InGaAlP3 (space group #156) was studied in PBEsol, where its crystallographic density Dx equals 3.850 g/cm³, its mean nearest-neighbour (NN) spacing equals 2.383 Å, its a-axis lattice constant equals 3.954 Å, its lattice parameter c equals 9.699 Å and its avg. NN distance at the P site (4 neighbors) equals 2.424 Å. Within PBE, NaLiNb2O6 (space group #155) is found to have a crystallographic density Dx of 4.489 g/cm³, a mean nearest-neighbour (NN) spacing of 2.035 Å, an a-axis lattice constant of 5.392 Å, a lattice parameter c of 13.74 Å and an avg. NN distance at the Na site (12 neighbors) of 2.762 Å.